Computed values

With HSEsol, we obtain for a S substitutional on As (S_As) (site 2 of 3) in In6As5Sb [P-1, triclinic] (1-in-10 replacement) a density of electronic states g(E) within roughly 0.4 eV on either side of the Fermi level of 0.359 states/eV per atom. With vdW-DF3-opt2, we obtain for CsCl-type PdCu a density of electronic states g(E) within roughly 0.4 eV on either side of the Fermi level of 1.084 states/eV per atom. Calculations on a neutral interstitial O atom (O_i) in Zr8CN7 [P4/mmm, tetragonal] (calculated in a cell of 32 atoms) with DFT-r2SCAN yield a density of electronic states g(E) within roughly 0.4 eV on either side of the Fermi level of 0.261 states/eV per atom. Calculations on ZrS [P4/nmm, tetragonal] with mBEEF yield a density of electronic states g(E) within roughly 0.4 eV on either side of the Fermi level of 0.570 states/eV per atom.